DFT results

HSE06-D3(BJ)//r2SCAN+rVV10 predicts that the reaction PH* → P* + H* (decomposition of an adsorbed fragment; the group's H moves to a surface Si atom that is bonded to its site) bridging neighbouring atoms of two dimers in one row (Si and Si) on otherwise clean Si(001)-2×1 (2.36 nm² cell) (remark: r2SCAN+rVV10 missed its lab check on barriers; a state with two lone dangling bonds may have a lower, spin-polarized form; other bonds change too; the path was followed in a higher electronic state; the surface rearranged as it relaxed) has an activation barrier (from the start of the path) of 1.10 eV and a reverse barrier of 1.09 eV. LAK on r2SCAN geometries predicts that an H atom (neighbours In at 1.77 Å (which has 5 O), In at 2.03 Å (5 O); nearest O at 2.36 and 2.52 Å) at an O vacancy holding one H (charge -1; as H on metal; the missing O was bonded to 2 In and 1 Ga; nearest metals Ga at 1.7 Å, In at 1.8 Å, In at 2.2 Å, Ga at 3.3 Å and Zn at 3.5 Å) in a-InGaZnO4 cooled at a rate of 3 × 10¹² K/s (remark: such values missed their lab check, which had only other elements; a learned potential made the glass; it may ionize in a larger cell; metals trap two of the electrons, and in HSE06 such forms are almost never as stable as charge +1) has a quadrupole coupling C_Q of ²H of 0.060 MHz and a field-gradient asymmetry η of 0.43. HISS predicts that a Si dangling bond (backed by three O) near the interface of SiO2 on Si0.5Ge0.5(001) strained to Si (3.6 Å into the amorphous SiO2 from interface 2, total charge 0, reaction: Si• + H2O → Si-OH + H) (remark: one path at one site in one model; an end point may not be fully relaxed; the path dips below its end; not checked against measurements) has an energy of the final state relative to the neutral dangling bond alone and H2O in the gas of -0.61 eV. r²SCAN predicts that an As-on-N substitution (As_N) in β-Si3N4 (charge 0, on the N site with 3 Si at 1.73 to 1.74 Å, atom: As with 3 Si at 2.16 to 2.19 Å and 2 N at 2.78 to 2.79 Å, part of the defect) has a Bader charge of As (ground state) of -1.64 e. r2SCAN ΔSCF on r2SCAN+rVV10 geometries gives a surface Hf atom (bonded to 6 O, and to O of the adsorbate; 1.8 Å below the adsorbate-free surface's top heavy atom) beside intact adsorbed HCOOH on hydroxylated monoclinic HfO2(-111) surface (2.3 terminal OH/nm², 2.3 bridging OH/nm²) (surface coverage 0.76 nm⁻²) (remark: its lab check passed, but had no case like this; at best metastable, as a reacted form is lower; less sure for a transition metal in a compound) a core-level Hf 4f7/2 binding-energy shift (relative to the substrate's own line) of 0.23 eV, an initial-state part of the Hf 4f7/2 shift (relative to the substrate's own line) of 0.14 eV and a final-state (screening) part of the Hf 4f7/2 shift (relative to the substrate's own line) of 0.09 eV. HSE06 gives a Zn-on-C substitution (Zn_C) in 4H-SiC [P6_3mc] (2b site, CN = 4 (Si), d_avg = 1.88 Å) (remark: a charge may not be stable; the host's gap may be too narrow) a transition level above valence band (+4/+3) of 0.40 eV, a transition level below conduction band (+4/+3) of 2.74 eV, a transition level above valence band (+3/+2) of 0.59 eV and a transition level below conduction band (+3/+2) of 2.55 eV. r2SCAN ΔSCF predicts that a N-on-O substitution neighboring a N-on-O substitution (N_O–N_O) in beta-Ga2O3 (charge 0, on the O site with 3 Ga at 1.84 to 1.94 Å, atom: Ga with 3 O at 1.84 to 1.87 Å and 1 N at 1.94 Å, 1.9 Å from the defect) (remark: such values missed their lab check, which had only other elements) has a core-level Ga 2p binding-energy shift (relative to the same site in the perfect crystal) of -0.08 eV, a core-level Ga 2p binding-energy shift (relative to the mean over Ga's sites in the perfect crystal) of -0.03 eV, an initial-state part of the Ga 2p shift (relative to the same site in the perfect crystal) of 0.09 eV and a final-state (screening) part of the Ga 2p shift (relative to the same site in the perfect crystal) of -0.17 eV. DD-RSH-CAM predicts that interstitial Ni in ZrO2 [P42/nmc] (remark: a further charge may be stable; a lower state may be missing; this method missed its lab check) has a highest stable charge of 4 e and a lowest stable charge of 0.00 e. ωB97M-V/C-PCM//B3LYP-D4 predicts that the oxidation of the germanium–hydrogen bond of Ge(OH)3-H with H2O2 in aqueous medium (3 additional explicit water molecules, 1 M etchant, stepwise oxidation, alternative to the lowest pathway found) (remark: this method missed its lab check; probably too high, as this functional overestimates saddles with a long O-O bond; ωB97M-V's barriers for Ge and SiGe are far above those from measured etch rates) has a Gibbs energy barrier at 25 °C (largest rise from the reactants or any minimum reached first) of 136.3 kJ/mol. r2SCAN+rVV10 predicts that the reaction O-H* + Si2Cl6 → O-Si(SiCl3)Cl2* + HCl on methylated amorphous SiO2 with 2.8 Si-CH3/nm² and 1.4 OH/nm² (model of SiOCH) (A = 1.45 nm² per cell) (remark: one patch of a glass that a learned potential made; the slab may have a lower form) has a Bader charge of the reacting O atom at the transition state of -1.57 e, a Bader charge of the reacting H atom at the transition state of 0.63 e, a Bader charge of the reacting Si atom at the transition state of 2.20 e and a Bader charge of the reacting Cl atom at the transition state of -0.67 e. ωB97M-V/SMD//B3LYP-D4 predicts that the aqueous reaction NH3 + Ga(OH)2(OGa(OH)2(H2O))(H2O) → Ga(OH)2(NH2)(H2O) + Ga(OH)3(H2O) (undissociated molecules at 1 mol/L in pure water, no explicit solvent) (remark: checked against only a few measurements) has a Gibbs energy of reaction at 25 °C of -2.6 kJ/mol and an electronic energy of reaction of 7.1 kJ/mol. HSE06 gives interstitial O in wurtzite ZnO [P63mc] (charge +1, spin 1/2, about C1 symmetry, nucleus: Zn with 4 O at 1.91 to 2.07 Å, 2.07 Å from the atom with the most spin, mean of 2 alike) (remark: the isotropic part lacks core polarization) an isotropic ⁶⁷Zn hyperfine coupling a of -7.11 MHz and an axial ⁶⁷Zn hyperfine coupling b (A∥ = a + 2b) of 1.48 MHz. HSE06 predicts that one N atom replacing one O atom in amorphous In-Zn oxide (In:Zn atomic ratio 2:1) (on a fourfold-coordinated O site with In neighbors at 2.13, 2.17, 2.18 and 2.24 Å in the defect-free host) (remark: a learned potential made the glass; not checked against measurements, and a related check on crystals missed; one site in one model) has a reaction energy of filling the O vacancy (negative if favourable) (from ½N2, charge +2 when empty and -1 when filled, Fermi level at the conduction band minimum) of 2.78 eV. HSE06 band edges on the r2SCAN+rVV10 line-up predicts that a shorted metal-ferroelectric-metal structure of Pca2_1 Hf0.5Zr0.5O2(001) with Mo(110) as top and bottom electrodes (6 cation layers thick, ordered alloy, bcc Mo strained to match the film, abrupt interfaces, single domain, polarization referenced to cubic fluorite) (remark: this method missed its lab check; the film is so thin that its interfaces distort its middle) has an electron barrier (interface that the polarization points away from) of 1.98 eV, an electron barrier (interface that the polarization points toward) of 1.83 eV, a hole barrier (interface that the polarization points away from) of 3.80 eV and a hole barrier (interface that the polarization points toward) of 3.96 eV. PBEsol predicts that grain boundary diffusion of Ni along the Σ5 (310)[001] symmetric tilt grain boundary in fcc Ag (remark: the same calculation in r2SCAN missed its lab check) has an activation energy including any defect formation (along [001]) of 0.72 eV, an activation energy including any defect formation (along [1-30]) of 1.10 eV, an activation energy in the easiest direction minus the bulk's of -1.28 eV and an activation energy in the easiest direction minus the bulk's, plus the segregation energy of -1.55 eV. rev-vdW-DF2 gives cyclo[C(CH2CH3)CH2CH2CH2CH] adsorbed on Ni(111) (remark: this method missed its lab check on binding energies) a harmonic free energy of adsorption at 10 Pa (200 °C) of 0.23 eV, a harmonic free energy of adsorption at 10 Pa (300 °C) of 0.52 eV and a harmonic free energy of adsorption at 10 Pa (400 °C) of 0.80 eV. ωB97M-V/SMD//B3LYP-D4 predicts that the first transition state in the aqueous oxidation of the Si-Si bond of SiH2(OH)-SiH2CH3 (a cluster model of carbon-doped silicon) by peracetic acid (3 further explicit waters, etchant at 1 mol/L, multistep oxidation; at this point: Si-O forms and 2 H transfers) has a Si-Si Wiberg bond order (bond to the leaving group) of 0.95, an intrinsic atomic orbital charge on the central Si of 0.83 e, an intrinsic atomic orbital charge on the leaving Si of 0.58 e and a Si-O Wiberg bond order (forming bond) of 0.35. scalar-relativistic r2SCAN gives the boron–zinc neutral-atom pair in isolation (positive sign corresponds to δ+ on Zn, lowest electronic state obtained) a dipole moment (0.35 Å apart) of -1.43 D, a dipole moment (0.4 Å apart) of -1.79 D, a dipole moment (0.45 Å apart) of -1.95 D, a dipole moment (0.5 Å apart) of -1.24 D, a dipole moment (0.6 Å apart) of 0.22 D and a dipole moment (0.7 Å apart) of 0.36 D. PBEsol + Boltzmann transport gives δ-Ni5Ga3 (with b the longer of the a and b axes) (remark: the same calculation in r2SCAN missed its lab check) an electron mean free path at 295 K, as ρλ over the phonon-limited resistivity (along a) of 9.66 nm, an electron mean free path at 295 K, as ρλ over the phonon-limited resistivity (along b) of 9.86 nm, an electron mean free path at 295 K, as ρλ over the phonon-limited resistivity (along c) of 9.58 nm, a current-weighted electron mean free path at 295 K (along a) of 11.0 nm, a current-weighted electron mean free path at 295 K (along b) of 11.1 nm and a current-weighted electron mean free path at 295 K (along c) of 10.5 nm. r²SCAN predicts that B at a vacancy trap on the Al sublattice of cubic RhAl [Pm-3m] (remark: not checked against measurements) has a log10 of the vacancies per host atom needed to trap half of the B (100 °C) of -40.0, a log10 of the vacancies per host atom needed to trap half of the B (400 °C) of -22.7 and a log10 of the vacancies per host atom needed to trap half of the B (800 °C) of -14.7. r2SCAN + harmonic transition-state theory gives •Si≡(Ge,O,Si) dangling bond near the interface of the HfO2/SiO2/Si0.5Ge0.5(001) stack with the Si0.5Ge0.5 strained to Si (0.4 Å into the Si0.5Ge0.5 from interface 4, the lower (001) face of Si0.5Ge0.5 against SiO2, total charge +1, reaction: Si-H + H on an anion → bare Si + H2) (remark: one path at one site in one model; only H's modes are counted; no tunnelling; the same calculation in HSE06 missed its lab check) a kinetic isotope effect on the reverse rate, hydrogen over deuterium (at 125 °C) of 3.0 and a kinetic isotope effect on the reverse rate, hydrogen over deuterium (at 400 °C) of 2.4. r²SCAN predicts that aluminum-substituted HfO2 in the ferroelectric o-phase (Pca21) with a cation doping level of 12.5%, a compensating vacancy concentration of 3.12% of O sites and sequential dopant filling of adjacent (001) cation layers (relaxed lattice, Hf28Al4O62 simulation cell) (remark: not checked against measurements) has a lattice constant a of 5.244 Å, a lattice constant b of 5.002 Å and a lattice constant c of 5.029 Å. r²SCAN predicts that a V_O + NH complex near the a-SiO2/a-InGaZnO4 interface (1.3 Å from interface 1 on the amorphous InGaZnO4 side) (remark: one site in one model; a metastable level in HSE06; the glass itself may hold the carrier; the passivant doesn't stay bonded at the defect; includes a wider rearrangement of the stack; the same calculation in HSE06 missed its lab check) has a transition level above valence band of amorphous InGaZnO4 (+3/+2) of 0.27 eV and a transition level above valence band of amorphous InGaZnO4 (+2/+1) of 0.37 eV. ωB97M-V//ωB97X-D3(BJ) gives the gas-phase dissociative ionization e⁻ + HiPr-fmd → CH3CHNCHNHCH(CH3)2⁺ + CH3 + 2 e⁻ (parent molecule: N,N'-diisopropylformamidine) a thermochemical threshold energy at 0 K of 8.74 eV. rev-vdW-DF2//r2SCAN+rVV10 predicts that the reaction N(surface) + 3/2 F2(g) → 3 F(surface) + 1/2 N2(g) on initially bare AlN(10-10), after replacing 6.5 N per nm² by 3 F each (surface area of 0.93 nm² per cell) (remark: not checked against measurements; a rebuilt layer, which a real surface needn't reach) has a mean reaction energy (from zero up to this coverage) of -12.05 eV. r2SCAN+rVV10 gives a Cl atom (in ClSi; bonded to Si) of reacted SiCl2 (split into ClSi (on Ir) and Cl (on Ir)) on bare Ir(111) (coverage 0.98 per nm²) (remark: other products may be lower) a bond length Cl-Si of 2.02 Å and a height above the adsorbate-free surface's top heavy atom of 3.7 Å. PBEsol predicts that perovskite-type SrTiO3 ((111) epilayer with +1% biaxial strain, sp. gr. P1) (remark: not checked against measurements) has a strain energy relative to the stress-free cell of 11.3 meV per formula unit and a mean in-plane stress (positive if tensile) of 3.0 GPa. r²SCAN predicts that tin on a ruthenium site at an I2-type (0001) stacking fault in hexagonal Ru [P6_3/mmc] has a Bader charge of Sn (on the site nearest the fault plane) of 0.56 e, a distance from Sn to its nearest atom (on the site nearest the fault plane) of 2.758 Å, a Bader charge of Sn (far from the fault) of 0.63 e, a distance from Sn to its nearest atom (far from the fault) of 2.719 Å and a relaxation volume (far from the fault) of 6.0 Å³. ωB97M-V//PBE0-D3(BJ) predicts that gaseous Ir(MeCp)(CO)2 has a ground-state spin multiplicity of 1. PBEsol predicts that layered hexagonal (held flat) AlN with Sc on 41.7% of the cation sites, with the dopants filling whole columns along c (stress-free, Al28Sc20N48 cell) has a lattice constant a of 3.454 Å and a lattice constant c of 4.337 Å. r²SCAN gives cubic TiN [Fm-3m] (pure shear stress on the (111) plane in the [-1-12] direction) (remark: past the first instability in r2SCAN) a lowest phonon frequency (over a small supercell's wavevectors without the translations, negative if imaginary, at 17.5% shear strain) of -1.96 THz and a lowest phonon frequency (over a small supercell's wavevectors without the translations, negative if imaginary, at 21% shear strain) of -4.10 THz. RPBE ΔSCF on r2SCAN+rVV10 geometries predicts that a Si atom (in C3H9Si; bonded to 3 C, and to O of the surface) of reacted SiMe3(OMe) (split into C3H9Si (on O) and CH3O (on Mo)) on O-covered Mo(110) (0.50 ML, threefold sites, 2×1) (surface coverage 0.89 nm⁻²) (remark: not checked against measurements; other products may be lower) has a core-level Si 2p3/2 binding-energy shift (relative to Si bonded to O and 3 C in gaseous SiMe3(OMe), after adding the adsorbate-free surface's work function) of -0.22 eV.